Computed values

Within DD-RSH-CAM, Sc2TiO5 (space group Cmcm) is found to have a calculated E$_{g}$^dir − E$_{g}$ (DD-RSH-CAM) of 0.07 eV.
Within DD-RSH-CAM with spin-orbit coupling, MgCd$_{2}$Te$_{3}$ (space group #9) is found to have a calculated E$_{g}$^dir − E$_{g}$ (DD-RSH-CAM) of 0.00 eV.
LaAgZnAs2 (space group P2/m) was studied in DD-RSH-CAM with spin-orbit coupling, where its calculated E$_{g}$^dir − E$_{g}$ (DD-RSH-CAM) equals 0.21 eV.
Within DD-RSH-CAM with spin-orbit coupling, Sr2BN2Cl (space group Pnma) is found to have a calculated E$_{g}$^dir − E$_{g}$ (DD-RSH-CAM) of 0.18 eV.